{"compound": "ordered Hf0.5Ti0.5Nb2", "space_group": "P-1", "method": "r2SCAN", "reflectance (450 nm) [%]": 53, "reflectance (550 nm) [%]": 56, "reflectance (633 nm) [%]": 64, "reflectance (650 nm) [%]": 66}
{"compound": "C6H7NO3S", "space_group": "Pca21", "method": "r²SCAN+rVV10", "field gradient Vzz (N) [×10²¹ V/m²]": 3.09, "field gradient's asymmetry (N)": 0.03, "quadrupole coupling size (N) [MHz]": 1.53, "highest NQR line (N) [MHz]": 1.16, "field gradient Vzz (S) [×10²¹ V/m²]": 1.68, "field gradient's asymmetry (S)": 0.60}
{"compound": "Ce2H2I3Cl", "space_group": "P3m1", "method": "r²SCAN+rVV10", "formation energy [eV/atom]": -1.58}
{"compound": "Rb2AcNp2O7", "space_group": "P21", "method": "r²SCAN+U", "mean Bader basin volume (Rb) [Å³]": 27.1, "mean Bader basin volume (Ac) [Å³]": 21.2, "mean Bader basin volume (Np) [Å³]": 16.2, "mean Bader basin volume (O) [Å³]": 15.9}
{"compound": "CsCaICl2", "space_group": "P4/mmm", "method": "HSE06", "calculated band gap [eV]": 5.86}
{"compound": "RbK2Rh3F12", "space_group": "R-3m", "method": "r²SCAN shifted to the HSE06 gap", "refractive index at 589 nm (across c)": 1.74, "refractive index at 589 nm (along c)": 1.64}
{"compound": "Na2Te2O7", "space_group": "Imma", "method": "r2SCAN", "gap slope with pressure [meV/GPa]": 54.1, "calculated gap slope with log volume [eV]": -5.97, "calculated least direct gap slope with log volume [eV]": -6.24, "hydrostatic bulk modulus [GPa]": 111}
{"compound": "Y4CuZn2Al", "space_group": "R-3m", "method": "r2SCAN", "reflectance (450 nm) [%]": 49, "reflectance (550 nm) [%]": 49, "reflectance (633 nm) [%]": 49, "reflectance (650 nm) [%]": 49}
{"compound": "YPd3Al9", "space_group": "R32", "method": "r2SCAN", "electrons per atom (filled shells, Y 4d)": 2.4, "band centre from the Fermi level (filled shells, Y 4d) [eV]": -2.27, "electrons per atom (filled shells, Pd 4d)": 9.3, "band centre from the Fermi level (filled shells, Pd 4d) [eV]": -4.64, "electrons per atom (filled shells, Al 3p)": 2.1, "band centre from the Fermi level (filled shells, Al 3p) [eV]": -3.54}
{"compound": "Tl2Ca2US6", "space_group": "C2/m", "method": "r²SCAN+rVV10", "hole mass (at 15° from c) [m_e]": 0.78, "hole mass (along b) [m_e]": 1.6, "hole mass (at 15° from the normal to the bc plane) [m_e]": 4.0}
{"compound": "Ni4InSe8", "space_group": "F-43m", "method": "r2SCAN", "site moments (Ni) [μB]": 0.66}
{"compound": "Nb4MoS10", "space_group": "R3m", "method": "r²SCAN+rVV10", "plasma frequency [eV]": 1.51, "rms Fermi velocity [×10⁵ m/s]": 1.81, "resistivity times mean free path [×10⁻¹⁶ Ω m²]": 50.5, "lowest plasma frequency [eV]": 0.34, "highest plasma frequency [eV]": 1.84, "resistivity times mean free path along best axis [×10⁻¹⁶ Ω m²]": 34.2}